Calculated properties

- solid In2(C7H16NO2)2(Me)4 (C7H16NO2 has SMILES COCCNCC(C)(C)[O-]), hypothetical P-1 molecular crystal with 2 formula units in the primitive cell, packing taken from the Al analog: rev-vdW-DF2 shortest intermolecular indium–carbon contact distance 4.03 Å